First-principles data

TaFe4Al (space group F-43m) was studied in r2SCAN, where its magnitude of the spin contribution to the tantalum magnetic moment in the presence of SOC equals 0.70 μB, its magnitude of the spin contribution to the iron magnetic moment in the presence of SOC equals 2.27 μB and its total spin magnetic moment with spin-orbit coupling equals 7.61 μB per formula unit.

Within r2SCAN+U, CsPu(SO4)2 (space group R-3) is found to have a magnitude of the spin contribution to the plutonium magnetic moment in the presence of SOC of 4.31 μB and a total spin magnetic moment with spin-orbit coupling of 4.86 μB per formula unit.

Within r2SCAN+rVV10, VTeSe (space group C2/m) is found to have a magnitude of the spin contribution to the vanadium magnetic moment in the presence of SOC of 1.44 μB.

K2BaNpTe4 (space group P2/m) was studied in r2SCAN+rVV10, where its magnitude of the spin contribution to the neptunium magnetic moment in the presence of SOC equals 3.13 μB.

Within r2SCAN+rVV10, Tl2MnGaSe4 (space group I-4) is found to have a magnitude of the spin contribution to the manganese magnetic moment in the presence of SOC of 3.72 μB.

Na2MnPuS4 (space group P2/m) was studied in r2SCAN, where its magnitude of the spin contribution to the manganese magnetic moment in the presence of SOC equals 4.36 μB and its magnitude of the spin contribution to the plutonium magnetic moment in the presence of SOC equals 3.81 μB.

Yb2Cu3(TeO3)4Cl4 (space group P-1) was studied in r2SCAN+U+rVV10, where its magnitude of the spin contribution to the ytterbium magnetic moment in the presence of SOC equals 0.86 μB and its magnitude of the spin contribution to the copper magnetic moment in the presence of SOC equals 0.67 μB.

Ta2MnRh (space group P4/mmm) was studied in r2SCAN, where its magnitude of the spin contribution to the tantalum magnetic moment in the presence of SOC equals 0.18 μB, its magnitude of the spin contribution to the manganese magnetic moment in the presence of SOC equals 3.28 μB and its total spin magnetic moment with spin-orbit coupling equals 2.59 μB per formula unit.

AgMnTe3 (space group R-3) was studied in r2SCAN+rVV10, where its magnitude of the spin contribution to the manganese magnetic moment in the presence of SOC equals 3.53 μB, its magnitude of the spin contribution to the tellurium magnetic moment in the presence of SOC equals 0.17 μB and its total spin magnetic moment with spin-orbit coupling equals 2.76 μB per formula unit.

Fr2NpBr6 (space group Fm-3m) was studied in r2SCAN+rVV10, where its magnitude of the spin contribution to the neptunium magnetic moment in the presence of SOC equals 2.82 μB.

Pb2MgReO6 (space group Fm-3m) was studied in r2SCAN, where its magnitude of the spin contribution to the rhenium magnetic moment in the presence of SOC equals 0.45 μB and its total spin magnetic moment with spin-orbit coupling equals 0.95 μB per formula unit.

LiBa2UTe5 (space group Cmc21) was studied in r2SCAN+rVV10, where its magnitude of the spin contribution to the uranium magnetic moment in the presence of SOC equals 1.63 μB.

Within r2SCAN, VCrPt3 (space group C2/c) is found to have a magnitude of the spin contribution to the vanadium magnetic moment in the presence of SOC of 1.49 μB and a magnitude of the spin contribution to the chromium magnetic moment in the presence of SOC of 2.97 μB.

Cr2RhIr (space group Cmmm) was studied in r2SCAN, where its magnitude of the spin contribution to the chromium magnetic moment in the presence of SOC equals 2.77 μB.

Within r2SCAN+U, K3Ac2PuO6 (space group C2/m) is found to have a magnitude of the spin contribution to the plutonium magnetic moment in the presence of SOC of 4.28 μB.

Within r2SCAN+rVV10, Rb4Pu3SnTe8 (space group R-3m) is found to have a magnitude of the spin contribution to the plutonium magnetic moment in the presence of SOC of 4.63 μB and a total spin magnetic moment with spin-orbit coupling of 13.64 μB per formula unit.

Within r2SCAN+rVV10, CrSnTe4 (space group Imma) is found to have a magnitude of the spin contribution to the chromium magnetic moment in the presence of SOC of 3.01 μB.

Within r2SCAN, MnNi6Pt5 (space group Cmmm) is found to have a magnitude of the spin contribution to the manganese magnetic moment in the presence of SOC of 3.79 μB, a magnitude of the spin contribution to the nickel magnetic moment in the presence of SOC of 0.90 μB, a magnitude of the spin contribution to the platinum magnetic moment in the presence of SOC of 0.30 μB and a total spin magnetic moment with spin-orbit coupling of 10.29 μB per formula unit.

Within r2SCAN, KNiNp2S4 (space group Cmcm) is found to have a magnitude of the spin contribution to the nickel magnetic moment in the presence of SOC of 0.55 μB, a magnitude of the spin contribution to the neptunium magnetic moment in the presence of SOC of 3.30 μB and a total spin magnetic moment with spin-orbit coupling of 6.75 μB per formula unit.

Within r2SCAN+U, FeCmO3 (space group Pnma) is found to have a magnitude of the spin contribution to the iron magnetic moment in the presence of SOC of 3.93 μB and a Cm spin moment magnitude (with SOC) of 6.19 μB.

CeRu4Sn6 (space group I-42m) was studied in r2SCAN, where its magnitude of the spin contribution to the cerium magnetic moment in the presence of SOC equals 0.68 μB.

Within r2SCAN, Rb3TaF7 (space group Cm) is found to have a magnitude of the spin contribution to the tantalum magnetic moment in the presence of SOC of 0.40 μB and a total spin magnetic moment with spin-orbit coupling of 0.98 μB per formula unit.

RaNbF6 (space group C2/m) was studied in r2SCAN, where its magnitude of the spin contribution to the niobium magnetic moment in the presence of SOC equals 0.48 μB and its total spin magnetic moment with spin-orbit coupling equals 1.00 μB per formula unit.

Within r2SCAN, Ra2YbSnO6 (space group Fm-3m) is found to have a magnitude of the spin contribution to the ytterbium magnetic moment in the presence of SOC of 1.01 μB.